[PW6B95-D3(BJ)//ωB97X-D3(BJ)] gas-phase silylation Pt(MeCp)(CH3)3 + SiH4 → Pt(SiH3)(CH3)3 + MeCpH, MeCpH: 1-methylcyclopentadiene (remark: not checked against measurements): activation enthalpy ΔH‡ at 298 K for the singlet pathway from isolated reactants = 136.1 kJ mol⁻¹
[r2SCAN-D4//ωB97X-D3(BJ)] the gas-phase dissociative ionization e⁻ + Ti(NEtMe)2 → Ti(NEtMe) + NEtMe⁺ (rearranged) + 2 e⁻ (remark: not checked against measurements; a ground state's spin is unsure): thermochemical threshold Eth(0 K) = 8.86 eV
[LDA] Ga- and Ta-codoped o-ZrO2 (Pca2₁), Ga at 12.5% and Ta at 12.5% of the cation sublattice, stress-free, Zr24Ga4Ta4O64 SQS supercell, one configuration (remark: not checked against measurements): a-axis length = 5.213 Å, cell parameter b = 4.958 Å, c-axis lattice constant = 4.991 Å
[r2SCAN+rVV10] ZrCp(NMe2)3 adsorbed on Si(100)-(2×1), with one OH and one H on each dimer, and every OH on the same side of the row, molecularly adsorbed at 0.85 per nm² (remark: at best metastable, as a reacted form is lower in r2SCAN+rVV10): Bader charge on the adsorbate (net, positive for electron loss) = 0.11 e, adsorption-induced vacuum level shift = -0.46 eV
[DD-PBE0 on r2SCAN+rVV10 geometries] (Y, Al) co-substituted perovskite CaTiO3 (2 Y on Ca sites and 2 Al on Ti sites per 8 formula units), one SQS supercell relaxed to zero stress, P1 symmetry (remark: not checked against measurements): computed band gap = 4.1 eV
[PBE0-D3(BJ)//ωB97X-D3(BJ)] gas-phase dissociative electron attachment e⁻ + Ga(NEtMe)3 → Ga(NEtMe)2 + NEtMe⁻ (remark: not checked against measurements): thermochemical threshold Eth(0 K) = 2.47 eV
[r2SCAN (VASP)] GaAs (space group F-43m), Ca on Ga's site at the intrinsic stacking fault on (111), charge -1 (remark: not checked against measurements; uncertain by about 0.005 eV from the potential step across the fault): dopant segregation energy at the site closest to the fault plane, taken from the side of the polar fault with the lower dopant energy, negative values meaning segregation is favored = -0.183 eV
[PBE0-D3(BJ)//ωB97X-D3(BJ)] SiH3SiH⁺ + SiH3 + 2e⁻ channel in electron ionization of gas-phase SiH(SiH3)2 (remark: not checked against measurements): thermochemical threshold Eth(0 K) = 10.88 eV
[ωB97M-V//ωB97X-D3(BJ)] the gas-phase dissociative ionization e⁻ + BaO → Ba⁺ + O + 2 e⁻ (remark: not checked against measurements): thermochemical threshold Eth(0 K) = 10.79 eV
[r²SCAN] cubic CoSi2 (space group Fm-3m, no. 225), Li interstitial migration (remark: not checked against measurements): migration barrier in all three dimensions = 2.59 eV, dissolution energy of Li at the rate-limiting saddle point (reference: bulk lithium) = 2.42 eV
[r²SCAN] a-In–Ga–Zn–O with cation ratio In:Ga:Zn = 2:1:1, Zn atom (neighbours O at 1.95, 1.99, 2.03 and 2.46 Å; H at 1.70 Å; nearest metal Zn at 2.92 Å; 1.7 Å from the defect) at an O vacancy holding one H (charge +1; as H on metal; the missing O was bonded to 1 In, 1 Ga and 2 Zn; nearest metals In at 1.9 Å, Zn at 2.0 Å, Zn at 2.1 Å, Ga at 2.2 Å and Ga at 3.6 Å) (remark: such values missed their lab check; a learned potential made the glass): ⁶⁷Zn quadrupole coupling C_Q (eQV_zz/h) = -22.9 MHz, quadrupolar asymmetry = 0.76
[HISS] InGaZnO4 (space group P2/m), Li on Zn's site next to a vacancy of O, with its cations ordered, on the O site with 3 In + 1 Zn neighbours at a mean 2.12 Å, net spin 1 μB at charge 0 and 0 μB at charge -1 (remark: one charge is never the lowest (negative U); such values missed their lab check): lattice relaxation energy in charge state 0, starting from the relaxed structure of charge state -1 = 1.14 eV, S (q = 0, from the q = -1 geometry) = 45, 1D effective phonon energy ħΩ, charge 0, 0/-1 CCD = 21 meV, lattice relaxation energy in charge state -1, starting from the relaxed structure of charge state 0 = 0.94 eV, S (q = -1, from the q = 0 geometry) = 34, 1D effective phonon energy ħΩ, charge -1, 0/-1 CCD = 22 meV